Computed values

## BaPd(PO4)2 (space group C2/m, monoclinic)
r²SCAN results
electron band mass: 1.90 m0

## Li4DyY3S8 (lithium dysprosium yttrium sulfide) (space group R-3m, rhombohedral)
r²SCAN results
electron band mass: 0.51 m0

## Na2PdTeO6 (space group P-31c, trigonal)
r²SCAN results
electron band mass: 2.60 m0

## K2MgNp2Se6 (space group C2/m)
r²SCAN+rVV10 results
electron band mass: 25.00 m0

## CsHfS3 (cesium hafnium sulfide) (space group C2/c, monoclinic)
r²SCAN+rVV10 results
electron band mass: 1.40 m0

## Th2TiN4 (thorium titanium nitride) (space group Cmce, orthorhombic)
r²SCAN results
electron band mass: 0.30 m0

## CsTlCl2 (cesium thallium chloride) (space group R-3m, rhombohedral)
r²SCAN+rVV10 results
electron band mass: 0.52 m0

## C20H40Ag2N2O6S8 (space group P-1, triclinic)
r²SCAN+rVV10 results
electron band mass: 17.00 m0

## Rb2Fe2O(AsO4)2 (space group Pnma)
r²SCAN+U results
electron band mass: 2.90 m0

## La2GaAlO6 (lanthanum gallium aluminum oxide) (space group C2/m, monoclinic)
r²SCAN results
electron band mass: 0.75 m0

## Ca2AcPaSb4 (calcium actinium protactinium antimonide) (space group P2/m, monoclinic)
r²SCAN+rVV10 results
electron band mass: 0.79 m0

## EuGdCuO4 (europium gadolinium copper oxide) (space group I4mm, tetragonal)
r²SCAN results
electron band mass: 0.87 m0